O8 Si3 Ti1 [P-6m2], ordered, space group P-6m2, 30% unlike pairs / MACE-MPA-0+D3(BJ) (machine-learned potential) / energy difference ΔE with respect to the P3m1 arrangement having 50% dissimilar-atom pairs: -6.887 meV atom⁻¹